{"compound": "low-density amorphous InGaZnO4 (5.24 g/cm³)", "system": "Ga atom (bonded to 4 O at 1.83 to 1.86 Å), pristine, quenched model 8", "method": "r2SCAN with semicore states", "remark": "such values missed their lab check; a learned potential made the glass", "⁷¹Ga C_Q [MHz]": -13.5}
{"compound": "amorphous Si3N4 surface with 4.3 NH2 nm⁻² and 4.3 NH nm⁻²", "system": "reaction [C2H2N3]* + HfCl4 → Cl* + [C2H2N3]HfCl3 at a full inhibitor layer of 1,2,4-triazole (bound by triazole + NH2* → C2H2N3* + NH3; 3.4 per nm²), supercell area 1.16 nm², p_gas = 10 Pa", "method": "transition-state theory on HSE06-D3(BJ)//r2SCAN+rVV10", "remark": "not checked against measurements; its edge-sharing tetrahedra may be unusually reactive; one patch of a glass that a learned potential made; the slab has a lower form; with estimated vibrations", "log10 of the surface reaction rate constant relative to the adsorbed state, k in s⁻¹, T = 250 °C": -9.2}
{"compound": "gaseous CdMe2⁺", "system": "doublet, cation of: dimethylcadmium", "method": "ωB97X-D3(BJ)", "zero-point vibrational energy (ZPVE) [eV]": 1.871}
{"compound": "gas-phase dissociative electron attachment e⁻ + Ni(CO)(N2) → Ni(N2)⁻ (as loosely held pieces) + CO", "method": "r2SCAN-D4//ωB97X-D3(BJ)", "remark": "not checked against measurements; the double hybrid and the other functionals disagree", "0 K thermochemical limit for the reaction [eV]": 2.38}